{"compound": "Nb3VTe8", "system": "sheet", "method": "BEEF-vdW", "remark": "not the ground state; doubtful", "work function [eV]": 4.89}
{"compound": "Sr4RhAg", "system": "(010) film, film thickness ~14 Å, plane indexed on the ordered lattice, La replacing the outermost Sr atoms", "method": "HSEsol", "work function [eV]": 2.89}
{"compound": "rhombohedral Fe2CoNi (11-20) surface", "space_group": "R3m", "system": "film thickness 6.2 Å", "method": "LDA", "remark": "doubtful: the cells may differ in a second way, such as a distortion that only some of them made, so their differences needn't come from the stated change", "work function [eV]": 4.06}
{"compound": "tetragonal SrPtCuAs2 (100) surface", "space_group": "P4/nmm", "system": "film thickness 6.5 Å", "method": "PBEsol", "work function [eV]": 4.12}
{"compound": "Ti3Co2Ga3", "space_group": "P-62m", "system": "(10-10) surface, 5.7 Å film", "method": "HSE06", "work function [eV]": 4.33}
{"compound": "tetragonal TiNi2Cu (110) surface", "space_group": "P4/mmm", "system": "film thickness 8.6 Å", "method": "r²SCAN", "work function [eV]": 4.62}
{"compound": "monoclinic NbCo2Te3", "space_group": "P21/m", "system": "sheet, layer number N = 1", "method": "LDA", "work function [eV]": 4.60}
{"compound": "hexagonal Sc2ZrO (10-10) surface", "space_group": "P63/mmc", "system": "film thickness 10.9 Å", "method": "r²SCAN", "work function [eV]": 2.93}
{"compound": "orthorhombic La3GeS2 (001) surface", "space_group": "Immm", "system": "film thickness 18.8 Å", "method": "rMS-RPBEl", "work function [eV]": 1.92}
{"compound": "Mg3LaY2Ir3", "space_group": "Amm2", "system": "(010) surface, 6.3 Å film", "method": "mBEEF", "work function [eV]": 3.25}
{"compound": "trigonal Sc2Rh3Ga (10-10) surface", "space_group": "P-3m1", "system": "film thickness 3.8 Å", "method": "r²SCAN", "work function [eV]": 3.95}
{"compound": "SrMg2PtGa", "system": "(100) film, slab thickness of about 9 Å", "method": "PBEsol", "work function [eV]": 3.43}